{"compound": "wurtzite GaN", "space_group": "P63mc", "system": "Al on Ga's site next to Cd on Ga's site, charge 0, spin 1/2, about Cs symmetry, nucleus: N with 3 Ga at 1.94 to 1.95 Å and 1 Cd at 2.26 Å, with the most spin", "method": "DD-PBE0 on HSE06 geometries", "a_iso(¹⁴N) [MHz]": 17.6, "dipolar hyperfine coupling T of ¹⁴N (A∥ = A_iso + 2T) [MHz]": 24.9, "¹⁴N NQCC [MHz]": 3.33, "atomic spin population (Voronoi partitioning) [electrons]": 0.512}
{"compound": "wurtzite aluminum nitride", "system": "interstitial nitrogen neighboring interstitial nitrogen (N_i–N_i), charge +1, spin 1/2, about C1 symmetry, nucleus: N with 2 N at 1.34 to 1.40 Å and 2 Al at 1.81 to 2.28 Å, part of the defect and with the most spin", "method": "r²SCAN on HSE06 geometries", "remark": "in a test radical the isotropic part was over 25% off the all-electron value", "a_iso(¹⁴N) [MHz]": 29.5, "dipolar hyperfine coupling T of ¹⁴N (A∥ = A_iso + 2T) [MHz]": 25.9}
{"compound": "β-silicon nitride", "space_group": "P63/m", "system": "selenium at the nitrogen position (SeN), charge +2, spin 1/2, on the N site with 3 Si at a mean 1.73 Å, about C3h symmetry, nucleus: N with 3 Si at 1.73 Å, 5.76 Å from the atom with the most spin, mean of 2 alike", "method": "r²SCAN on HSE06 geometries", "remark": "in a test radical the isotropic part was over 25% off the all-electron value", "a_iso(¹⁴N) [MHz]": 1.20, "dipolar hyperfine coupling T of ¹⁴N (A∥ = A_iso + 2T) [MHz]": 0.93}
{"compound": "c-boron nitride", "system": "magnesium at the boron position (MgB), charge 0, spin 1/2, about C3v symmetry, nucleus: N with 3 B at 1.50 to 1.51 Å and 1 Mg at 1.82 Å, 3.02 Å from the atom with the most spin, mean of 3 alike", "method": "DD-PBE0 on HSE06 geometries", "a_iso(¹⁴N) [MHz]": 0.82, "dipolar hyperfine coupling T of ¹⁴N (A∥ = A_iso + 2T) [MHz]": 2.01, "¹⁴N NQCC [MHz]": -3.17, "atomic spin population (Voronoi partitioning) [electrons]": 0.031}